DFT results

Q: What does rev-vdW-DF2 give for CH₃ on Rh(111) in the presence of preadsorbed acac (1.9 ligands/nm²) (1.57 nm² cell, acac: acetylacetonate)?
A: The minimum bond length from adsorbed-species carbon to surface rhodium is 2.09 Å and the intramolecular C–H bond length of the adsorbed species is 1.10 Å.